Calculated properties

When the reaction O-[C3H9Si]* + Ru(acac)3 → O-Ru(acac)2* + [C3H9Si]acac (Ru(acac)3 = tris(acetylacetonato)ruthenium) at a full inhibitor layer of (dimethylamino)trimethylsilane (bound by SiMe3(NMe2) + H* → SiC3H9* + C2H7N; 2.8 per nm²), less one molecule per cell, on amorphous SiO2 with 4.1×10¹⁴ OH/cm² (simulation cell cross-section 1.45 nm²) is calculated with optB88-vdW//r²SCAN+rVV10 (remark: not checked against measurements; a higher saddle may lie on the way; one patch of a glass that a learned potential made; the slab has a lower form), the TS energy relative to separated reactants is 2.16 eV.